Calculated properties

- MoP (space group I4₁md): PBEsol density of states within about 0.2 eV of the Fermi level 0.589 states/eV per atom, mean Fermi velocity 4.025 10⁵ m/s, shear modulus (Hill average) 120.7 GPa, Young's modulus (Hill average) 310.1 GPa, elastic constant C11 406.4 GPa, elastic constant C12 180.8 GPa